Simulation summary

The cell's unreacted N-H bonds (11, held in place) around the step N-MoF5* + N2H4 → N-MoF4(NHNH2)* + HF (earlier: MoF6 binds at N-H and loses F as HF; one surface proton had also moved) on β-Si3N4(0001) (NH2: 6.0 nm⁻², NH: 6.0 nm⁻²) (lateral cell size 1.5 nm²) was studied in PBEsol Born charges (remark: not checked against measurements; the product may have lower forms; rough, from few k-points), where its total IR int. of their str. modes (after step, out-of-plane E-field) equals 129 km/mol.
the aqueous cleavage of the Si-N bond of Si(OSiH3)2(OH)-NHSiH3 (a cluster model of silicon oxynitride) by HF with H3O⁺ (3 further explicit waters, etchant at 1 mol/L, its parts already together, associative path) was studied in B3LYP-D4/C-PCM (remark: this method missed its lab check; ωB97M-V's Si-N barriers are far below those from measured etch rates), where its Gibbs free energy increase at 25 °C between the two points that define the ωB97M-V barrier equals 33.2 kJ mol⁻¹.